First-principles data

[DFT (r2SCAN)] MgMoO4·H2O (P-1, no. 2): elastic modulus c24 = 0.0 GPa, elastic modulus c25 = 0.8 GPa, elastic modulus c26 = 17.2 GPa, elastic modulus c34 = -8.6 GPa, elastic modulus c35 = -11.8 GPa, elastic modulus c36 = 5.1 GPa
[DFT (r2SCAN)] Ti2FeRh9 (P4/mmm, no. 123): elastic modulus c11 = 371 GPa, elastic modulus c12 = 192 GPa, elastic modulus c13 = 188 GPa, elastic modulus c33 = 373 GPa, elastic modulus c44 = 176 GPa, elastic modulus c66 = 179 GPa
[DFT (r2SCAN)] V2Fe3Pt3 (Pmmm, no. 47): elastic modulus c44 = 157 GPa, elastic modulus c55 = 131 GPa, elastic modulus c66 = 139 GPa
[r²SCAN+rVV10] NbS3 (P21/m, no. 11): elastic modulus c11 = 198 GPa, elastic modulus c12 = 30.6 GPa, elastic modulus c13 = 20.9 GPa, elastic modulus c22 = 204 GPa, elastic modulus c23 = 19.6 GPa, elastic modulus c33 = 57.8 GPa
[DFT (r2SCAN)] Ca2Cu3Ga2 (C2/m, no. 12): elastic modulus c46 = 4.2 GPa
[DFT (r2SCAN)] ScMgNiPd (F-43m, no. 216): elastic modulus c11 = 138 GPa, elastic modulus c12 = 95.1 GPa, elastic modulus c44 = 49.5 GPa
[DFT (r2SCAN)] thortveitite-type Mg2As2O7: elastic modulus c11 = 174 GPa, elastic modulus c12 = 71.6 GPa, elastic modulus c13 = 82.0 GPa, elastic modulus c22 = 174 GPa, elastic modulus c23 = 102 GPa, elastic modulus c33 = 213 GPa
[DFT (r2SCAN)] La4Ni3Ag (Pmm2): elastic modulus c11 = 68.6 GPa, elastic modulus c12 = 37.9 GPa, elastic modulus c13 = 51.1 GPa, elastic modulus c22 = 74.5 GPa, elastic modulus c23 = 49.9 GPa, elastic modulus c33 = 71.3 GPa
[r²SCAN+U] CaFe2O(BO3)2 (R32, no. 155): elastic modulus c11 = 149 GPa, elastic modulus c12 = 63.9 GPa, elastic modulus c13 = 57.8 GPa, elastic modulus c33 = 130 GPa, elastic modulus c44 = 10.3 GPa, elastic modulus c14 = 5.5 GPa
[DFT (r2SCAN)] Sr3Mg7Pt4 (C2/m, no. 12): elastic modulus c11 = 86.8 GPa, elastic modulus c12 = 46.6 GPa, elastic modulus c13 = 32.9 GPa, elastic modulus c22 = 89.5 GPa, elastic modulus c23 = 48.3 GPa, elastic modulus c33 = 85.2 GPa
[DFT (r2SCAN)] LaPd3Ge (Cmcm, no. 63): elastic modulus c44 = 32.2 GPa, elastic modulus c55 = 26.1 GPa, elastic modulus c66 = 36.1 GPa
[r²SCAN+U+rVV10] CrCl3·6H2O (C2/c, no. 15): elastic modulus c11 = 40.6 GPa, elastic modulus c12 = 21.4 GPa, elastic modulus c13 = 19.9 GPa, elastic modulus c22 = 25.3 GPa, elastic modulus c23 = 13.6 GPa, elastic modulus c33 = 41.3 GPa
[DFT (r2SCAN)] Pd2CuZn (Fm-3m): elastic modulus c11 = 213 GPa, elastic modulus c12 = 148 GPa, elastic modulus c44 = 94.9 GPa
[DFT (r2SCAN)] WMo4Al (C2/m, no. 12): elastic modulus c11 = 393 GPa, elastic modulus c12 = 165 GPa, elastic modulus c13 = 168 GPa, elastic modulus c22 = 435 GPa, elastic modulus c23 = 153 GPa, elastic modulus c33 = 389 GPa
[r²SCAN+U] ZnNiHfO4 (Imma): elastic modulus c11 = 240 GPa, elastic modulus c12 = 106 GPa, elastic modulus c13 = 134 GPa, elastic modulus c22 = 355 GPa, elastic modulus c23 = 128 GPa, elastic modulus c33 = 209 GPa
[DFT (r2SCAN)] Li5Tl2 (R-3m, no. 166): elastic modulus c11 = 57.3 GPa, elastic modulus c12 = 11.1 GPa, elastic modulus c13 = 6.8 GPa, elastic modulus c33 = 74.6 GPa, elastic modulus c44 = 14.4 GPa, elastic modulus c14 = 11.8 GPa
[r²SCAN+rVV10] Sr2SnSbP (P21/m, no. 11): elastic modulus c44 = 20.8 GPa, elastic modulus c55 = 14.3 GPa, elastic modulus c66 = 9.7 GPa, elastic modulus c15 = 4.6 GPa, elastic modulus c25 = -0.1 GPa, elastic modulus c35 = -0.4 GPa
[DFT (r2SCAN)] Ba6O3NF2 (C2/m, no. 12): elastic modulus c44 = 35.2 GPa, elastic modulus c55 = 36.3 GPa, elastic modulus c66 = 29.2 GPa, elastic modulus c15 = -6.5 GPa, elastic modulus c25 = 7.5 GPa, elastic modulus c35 = 0.5 GPa
[r²SCAN+rVV10] Y2ZrTe4 (C2/m, no. 12): elastic modulus c11 = 118 GPa, elastic modulus c12 = 41.4 GPa, elastic modulus c13 = 17.9 GPa, elastic modulus c22 = 80.1 GPa, elastic modulus c23 = 25.1 GPa, elastic modulus c33 = 98.7 GPa
[DFT (r2SCAN)] Ba4CuAu3 (Pmm2, no. 25): elastic modulus c44 = 16.1 GPa, elastic modulus c55 = 13.7 GPa, elastic modulus c66 = 14.7 GPa
[DFT (r2SCAN)] TiRhIr2 (P4/mmm, no. 123): elastic modulus c11 = 457 GPa, elastic modulus c12 = 208 GPa, elastic modulus c13 = 228 GPa, elastic modulus c33 = 432 GPa, elastic modulus c44 = 225 GPa, elastic modulus c66 = 224 GPa
[DFT (r2SCAN)] MgIn3Sn4 (P4/mmm, no. 123) (remark: elastically unstable): elastic modulus c11 = 59.0 GPa, elastic modulus c12 = 41.8 GPa, elastic modulus c13 = 44.0 GPa, elastic modulus c33 = 44.8 GPa, elastic modulus c44 = -1.1 GPa, elastic modulus c66 = 2.4 GPa
[r²SCAN+rVV10] C7H8N4S (P21, no. 4): elastic modulus c11 = 14.4 GPa, elastic modulus c12 = 13.5 GPa, elastic modulus c13 = 8.0 GPa, elastic modulus c22 = 20.8 GPa, elastic modulus c23 = 7.9 GPa, elastic modulus c33 = 19.8 GPa
[DFT (r2SCAN)] Ag2ScF6 (Pnnm, no. 58): elastic modulus c44 = 12.2 GPa, elastic modulus c55 = 4.1 GPa, elastic modulus c66 = 10.2 GPa